{"compound": "hexagonal tungsten monocarbide", "space_group": "P-6m2", "method": "r2SCAN", "electrical resistivity of a square nanowire 8 nm wide at 300 K (r2SCAN) [μΩ·cm]": 39.6}
{"compound": "rhombohedral Li3Pd2", "space_group": "R-3m", "method": "r2SCAN", "electrical resistivity of a square nanowire 8 nm wide at 300 K (r2SCAN) [μΩ·cm]": 16.4}
{"compound": "Mg11N", "space_group": "P-3m1", "method": "r2SCAN", "electrical resistivity of a square nanowire 8 nm wide at 300 K (r2SCAN) [μΩ·cm]": 19.6}
{"compound": "hexagonal TbCoGeH2", "space_group": "P63/mmc", "method": "r2SCAN", "electrical resistivity of a square nanowire 8 nm wide at 300 K (r2SCAN) [μΩ·cm]": 45.6}
{"compound": "rhombohedral Ni3BeSi4", "space_group": "R-3m", "method": "r2SCAN", "electrical resistivity of a square nanowire 8 nm wide at 300 K (r2SCAN) [μΩ·cm]": 25.4}
{"compound": "tetragonal ScTiNi2", "space_group": "P4/mmm", "method": "r2SCAN", "electrical resistivity of a square nanowire 8 nm wide at 300 K (r2SCAN) [μΩ·cm]": 35.7}
{"compound": "orthorhombic divanadium hydride (V2H)", "space_group": "C222", "method": "r2SCAN", "electrical resistivity of a square nanowire 8 nm wide at 300 K (r2SCAN) [μΩ·cm]": 22.9}
{"compound": "tetragonal Y2Au2Sn", "space_group": "P42/mnm", "method": "r2SCAN", "electrical resistivity of a square nanowire 8 nm wide at 300 K (r2SCAN) [μΩ·cm]": 41.6}
{"compound": "rhombohedral Nb4C3O2", "space_group": "R-3m", "method": "r2SCAN", "electrical resistivity of a square nanowire 8 nm wide at 300 K (r2SCAN) [μΩ·cm]": 107.6}
{"compound": "hexagonal La2IrSi3", "space_group": "P6/mmm", "method": "r2SCAN", "electrical resistivity of a square nanowire 8 nm wide at 300 K (r2SCAN) [μΩ·cm]": 66.8}
{"compound": "trigonal Ta3NbV6Ge2", "space_group": "P3m1", "method": "r2SCAN", "electrical resistivity of a square nanowire 8 nm wide at 300 K (r2SCAN) [μΩ·cm]": 90.4}
{"compound": "YRh2Si2", "space_group": "I4/mmm", "method": "r2SCAN", "electrical resistivity of a square nanowire 8 nm wide at 300 K (r2SCAN) [μΩ·cm]": 22.8}